First-principles data

bare Al(111) slab, surface Al atom (bonded to 9 Al, and to Ge of the adsorbate; 0.2 Å above the adsorbate-free surface's top heavy atom) beside the adsorbed product of the step GeH4 → GeH3* + H*, coverage 0.91 per nm² | r2SCAN+rVV10 (remark: the product may have lower forms) | shortest Al-Al bond distance 2.80 Å | maximum bond distance r_max(Al–Al) 3.02 Å | Al–Ge bond length to the adsorbate 2.52 Å